compound & symmetry & case & theory & result \\
\hline
ZrSnO$_3$ & P4mm & - & DFT-PBEsol & calculated band gap 1.27 eV \\
InTlCo$_3$O$_8$ & Cm & - & DFT (r2SCAN) & volume 10.7 Å³ per atom \\
Ru$_2$ZrSiGe & I4mm & - & MACE-MPA-0 (machine-learned potential) & bulk modulus 155 GPa \\
NbTa$_2$V$_3$C$_6$ & P4mm & neutral vanadium monovacancy (v$_\text{V}$) (site 3 of 3), 48-atom cell & DFT-PBEsol & density of states within about 0.4 eV of the Fermi level 0.422 states/eV per atom \\